Simulation summary

InGa7Sb8 (P-4m2), far pair
functional: DFT (PBE)
shortest In···In pair distance d_min: 6.284 Å

Mg16In2Al3Sn3 (P1, triclinic), dopant pair: middle
functional: DFT (PBE)
shortest In···In pair distance d_min: 4.303 Å